Calculated properties

* baddeleyite-type HfO₂, substitutional La on the Hf site complexed with interstitial Li, charge 0, atom: Li with 4 O at 1.82 to 1.99 Å and 4 Hf at 2.50 to 2.82 Å, part of the defect: HSE06 ΔSCF on r2SCAN geometries (remark: such values missed their lab check, which had only other elements) Li 1s core-level shift with respect to Li_Hf in the -3 charge state 0.77 eV
* ZB GaAs, substitutional Cu on the Ga site complexed with interstitial Li, charge -1, atom: Li with 1 Cu at 2.38 Å, 3 Ga at 2.64 Å and 6 As at 2.69 to 2.91 Å, part of the defect: r2SCAN ΔSCF (remark: such values missed their lab check, which had only other elements; one k-point can split like atoms by about 0.3 eV) Li 1s core-level shift with respect to Li_Ga in the -2 charge state 2.41 eV, initial-state contribution to the Li 1s core-level shift relative to substitutional Li on the Ga site in charge state -2 2.23 eV, final-state screening term in ΔEB(Li 1s) relative to Li_Ga(q = -2) 0.18 eV
* alpha-quartz SiO₂ (No. 154), substitutional Mg on the Si site complexed with interstitial Li, charge -1, atom: Li with 4 O at 1.86 to 2.06 Å, part of the defect: r2SCAN ΔSCF (remark: such values missed their lab check, which had only other elements) Li 1s BE shift referenced to the Li_i defect with charge +1 -3.03 eV, initial-state Li 1s binding-energy shift with respect to the Li interstitial with charge +1 -2.95 eV, core-hole screening contribution to the Li 1s binding-energy shift with respect to the lithium interstitial with charge +1 -0.08 eV
* β-Ga₂O₃ (No. 12), substitutional C on the O site complexed with substitutional Li on the Ga site, charge +2, on the O site with 3 Ga at 1.84 to 1.94 Å, the O site with 4 Ga at 1.87 to 2.07 Å and the Ga site with 6 O at 1.94 to 2.08 Å, atom: Li with 4 O at 1.81 to 2.25 Å and 1 C at 2.39 Å, part of the defect: r2SCAN ΔSCF (remark: such values missed their lab check, which had only other elements) Li 1s core-level shift with respect to Li_Ga in the -2 charge state 2.08 eV, initial-state contribution to the Li 1s core-level shift relative to substitutional Li on the Ga site in charge state -2 2.22 eV, final-state screening term in ΔEB(Li 1s) relative to Li_Ga(q = -2) -0.14 eV